First-principles data

IrAlO4 (space group Cmmm, No. 65), (100) face, thickness t = 12.4 Å by DFT-HSE06 => density of states N(E) averaged over approximately EF ± 0.2 eV 0.225 states/eV per atom
LaIr2GaGe (space group P4/nmm, No. 129), (100) face, thickness t = 10.5 Å by DFT-HSE06 => calculated band gap 0.00 eV
Zr2Zn3 (space group Fdd2, No. 43) by DFT-PBEsol => heat of formation -0.26 eV atom⁻¹
BaTiPt (space group P4/nmm, No. 129), Ni dopant on a Pt site, 1/8 substitution by DFT-r2SCAN => density of states N(E) averaged over approximately EF ± 0.4 eV 1.062 states/eV per atom
IrAg2CuAl4 (space group P3m1, No. 156), Ni dopant on an Ir site, 1/4 substitution by DFT-HSE06 => density of states N(E) averaged over approximately EF ± 0.4 eV 0.196 states/eV per atom
Ni5SiSe2 (space group I4/mmm, No. 139) by DFT (LDA) (remark: doubtful: it includes the strain energy of another functional's geometry) => heat of formation -0.47 eV atom⁻¹
RuIrO4 (space group Cmmm) by DFT-HSE06 => density of states N(E) averaged over approximately EF ± 0.4 eV 0.298 states/eV per atom
Sr6Mg2N (space group Fm-3m, No. 225), neutral Sr interstitial, 36-atom cell, μi = μi(pure element) by PET-OMat-S (machine-learned potential) => ΔEf 2.09 eV
NaAlSe2 (space group I4/mcm), (100) surface, 7.5 Å film by DFT-HSE06 => VBM depth below vacuum 6.81 eV
ScWN3 (space group P2_1/m, No. 11), (001) face, thickness t = 15.0 Å by MS2 => VBM depth below vacuum 5.42 eV
Zn3Cd3B2P2O14 (space group P1, No. 1) by DFT-PBEsol => mixing energy relative to Zn3BPO7 and Cd3BPO7 in the Cm structure -0.799 meV per atom
AlB2-type titanium diboride, Br dopant on a B site, 1/16 substitution by WC (remark: doubtful: it includes the strain energy of another functional's geometry) => energy of substitution 9.74 eV
LaCo5P3 (space group Cmcm, No. 63), As dopant on a P site (6-fold site), 1/12 substitution by BLYP => density of states N(E) averaged over approximately EF ± 0.4 eV 0.750 states/eV per atom
HgBi2 (space group P-3m1, No. 164), (10-11) face, thickness t = 9.4 Å by DFT (LDA) => electron work function 4.20 eV
Ag3Cd2BiO6 (space group C2/m), As substituting for O (site 2 of 2), 1 in 18 by DFT-r2SCAN (remark: doubtful: a label or description may not fit the structure that was computed) => mean distance between the dopant and its 4 nearest neighbours 2.214 Å
Nb3Ir4Zn (space group P4/mmm, No. 123), (110) face, thickness t = 10.1 Å by r²SCAN+D3(BJ)-ATM => surface energy γ 2.93 J m⁻²